compound  space group  case  functional  remark  enthalpy of formation [eV per atom]
Cu5Ir  Cmmm  -  r2SCAN  doubtful: it includes the strain energy of another functional's geometry  0.1
Co5NiSn6  Cmmm  -  PBEsol  -  0.1
NNiV3  Pm-3m  -  HSE06  doubtful: a missing or small moment may come from starting with too little spin, or none  -0.6
C5Si2Ta2Ti  P3m1  ordered, space group P3m1, 30% unlike pairs  PBEsol  -  0.0
CuHfRhZn  I-4m2  -  PBEsol  -  -0.4
AgAl5PtRh  P3m1  -  LDA  doubtful: it includes the strain energy of another functional's geometry  -0.5
MoN2V  Pmma  -  LDA  doubtful: it includes the strain energy of another functional's geometry  -1.1
Ir5Sn2  P4/mmm  -  MACE-MPA-0 (machine-learned potential)  -  0.2